DFT results

Task: estimate the vdW-DF-cx result for In2MgSiSe6 [R-3] (remark: doubtful: it includes the strain energy of another functional's geometry).
Answer: formation energy per atom -0.56 eV per atom

Q: What does AM05 give for InGeBi [Cm] (remark: doubtful: it includes the strain energy of another functional's geometry)?
A: The formation energy per atom is 0.14 eV per atom.